DFT results

Crystal, Space group, Case, Functional, Remark, Volume [Å³/atom]
Zn4OTe3, P-43m, +1.5% biaxial strain in the (001) plane, PBEsol, -, 23.2
tetragonal V4NbC4, I4/m, -, SG4, -, 10.1
triclinic Mg3Zn2S4Te, P1, -, r2SCAN, -, 23.1
orthorhombic Co2TaAl3, Cmmm, -, HSE06, -, 13.3
orthorhombic K2PdSe2, Cmc21, -, r2SCAN, -, 27.9
cubic NbRhNi4, F-43m, -, PBEsol, -, 11.8
monoclinic In3Ga2As4P, Cm, -, SCAN+rVV10, doubtful: the cell isn't fully relaxed, 25.2
rhombohedral B5P3Sb2, R3m, +2% (0001) biaxial strain, SevenNet-0+D3(BJ) (machine-learned potential), -, 14.3
CsTiO6I, P312, -3% biaxial strain in the (0001) plane, r2SCAN+D3(BJ), -, 16.6
Ba2Sr2AsSe2I, P2/m, -, r2SCAN, -, 36.3
trigonal Ir2In3, P-3m1, -, PET-OMat-S (machine-learned potential), -, 19.9
orthorhombic Cd2HgMgSe4, Pmm2, -, PBEsol, -, 27.8